{"compound": "orthorhombic SnZrSi2O8", "space_group": "Immm, orthorhombic", "system": "-1.5% biaxial strain in the (001) plane", "method": "PW91", "remark": "doubtful: it includes the strain energy of another functional's geometry", "energy relative to the unstrained cell [meV/atom]": 20.48}
{"compound": "SnSi3C4", "space_group": "Amm2", "system": "+1.6% uniaxial strain along [100], other dimensions held", "method": "LDA", "electron effective mass [m_e]": 0.29}
{"compound": "cubic Ni3BiF12", "space_group": "Im-3m, cubic", "method": "r²SCAN", "largest spin moment on one atom [μB]": 1.880}
{"compound": "cubic Ag3Mg", "space_group": "Pm-3m, cubic", "system": "on the lattice of MgPd3", "method": "PBEsol+SOC", "density of states within about 0.2 eV of the Fermi level [states/eV per atom]": 0.270, "mean Fermi velocity [10⁵ m/s]": 12.28}
{"compound": "trigonal Bi2SbTe3", "space_group": "P-3m1, trigonal", "method": "GGA-PBEsol", "formation energy [eV/atom]": -0.06}
{"compound": "ScGaN2", "space_group": "C2/m", "system": "+1% biaxial strain in the (001) plane", "method": "PET-MAD-S 1.6 (machine-learned potential)", "energy relative to the unstrained cell [meV/atom]": 2.652, "mean in-plane stress, positive in tension [GPa]": 3.951}
{"compound": "hexagonal CuNb", "space_group": "P-6m2, hexagonal", "method": "PET-OMat-S (machine-learned potential)", "formation energy [eV/atom]": 0.25}
{"compound": "tetragonal ordered PbS0.8Se0.2", "space_group": "I-4m2, tetragonal", "method": "optB86b-vdW+U", "remark": "doubtful", "hole mass (harmonic mean over directions) [m_e]": 0.598}
{"compound": "Cr3AgO6", "space_group": "C2/m", "method": "r²SCAN", "largest spin moment on one atom [μB]": 2.700}
{"compound": "monoclinic Mo3W2Al", "space_group": "Pm, monoclinic", "system": "+1% biaxial strain in the (100) plane", "method": "PET-MAD-S 1.6 (machine-learned potential)", "volume [Å³/atom]": 15.9}
{"compound": "hexagonal ordered ScIn0.5Al0.5O3", "space_group": "P-6m2, hexagonal", "method": "MACE-MPA-0 (machine-learned potential)", "volume [Å³/atom]": 12.1}
{"compound": "trigonal Al2GaAs3", "space_group": "P3m1, trigonal", "method": "LDA", "bulk modulus [GPa]": 74}
{"compound": "monoclinic Al2Ga3InN6", "space_group": "Pm, monoclinic", "system": "+2% uniaxial strain along [010], other dimensions held", "method": "r²SCAN", "mean distance to the nearest neighbour [Å]": 1.932, "shortest distance from Al to its first shell of neighbours [Å]": 1.889, "longest distance from Al to its first shell of neighbours [Å]": 1.957}
{"compound": "orthorhombic NiPdCoFe", "space_group": "Pmmm, orthorhombic", "method": "EAM (force field)", "remark": "without LO-TO splitting", "highest zone-center phonon [cm-1]": 268}
{"compound": "trigonal Ge2VSbS5", "space_group": "P3m1, trigonal", "method": "rVV10", "volume [Å³/atom]": 21.2}
{"compound": "Mn3FeNi12", "space_group": "P4/mmm", "system": "+3% biaxial strain in the (001) plane", "method": "SevenNet-l3i5 (machine-learned potential)", "energy relative to the unstrained cell [meV/atom]": 10.68, "mean in-plane stress, positive in tension [GPa]": 4.783}